First-principles data

Task: estimate the harmonic transition-state theory on r2SCAN+rVV10//rev-vdW-DF2 result for the reaction Ru(CH2CHCHCH2)(PhEt)* → Ru(CH2CHCHCH)(PhEt)* + H* on Ru(0001) precovered with 7.5 H per nm² (1.59 nm² cell, PhEt: ethylbenzene) (remark: the same calculation in rev-vdW-DF2 missed its lab check on clean surfaces' barriers; the barrier may be far too high, as the path may not begin at the reactant's lowest pose; may be too fast, as any rise to the separated fragments isn't counted).
Answer: log10(k_f/s⁻¹) at 200 °C 5.7, log10(k_f/s⁻¹) at 300 °C 6.9, log10(k_f/s⁻¹) at 400 °C 7.8 and log₁₀ of the reaction probability per gas-surface collision at 300 °C, without blocking by the layer 0.0

Task: estimate the harmonic transition-state theory on RPBE//rev-vdW-DF2 result for the reaction CH2C(O)O* + O* → CHC(O)O* + OH* on Mo(110).
Answer: log10 of the forward rate constant in site⁻¹ s⁻¹ at 200 °C and unit coverages -3.3, log10 of the forward rate constant in site⁻¹ s⁻¹ at 300 °C and unit coverages -0.5, log10 of the forward rate constant in site⁻¹ s⁻¹ at 400 °C and unit coverages 1.5 and base-10 logarithm of the per-site reverse rate constant in s⁻¹ at 300 °C and unit coverages 7.0